Simulation summary

r²SCAN+rVV10 with HSE06 band edges run on Fm-3m KF(100) on Pna21 CdP2(100), fit 2 finished: valence band step from CdP₂ to KF = -4.48 eV, conduction band step from CdP₂ to KF = 1.81 eV
a dielectric-dependent hybrid+SOC run on interface of SrSnO₃ with AgNbO₃, (001) orientation, at the in-plane lattice constant of NdScO₃ (remark: this method failed a lab check: barrier for electrons) finished: conduction band step from SrSnO₃ to AgNbO₃ = -0.777 eV
r²SCAN+rVV10 with HSE06 band edges run on rhombohedral Al₂O₃(0001)/trigonal BaMg₂Bi₂(0001) finished: valence band step from BaMg₂Bi₂ to Al₂O₃ = -5.07 eV, conduction band step from BaMg₂Bi₂ to Al₂O₃ = 2.56 eV
r²SCAN+rVV10 run on cubic KCl(100)/tetragonal FeGa₃(001) interface finished: work of separation = 0.377 J m-2, shortest interatomic distance across the interface = 2.67 angstrom, interfacial dipole energy = -1.15 eV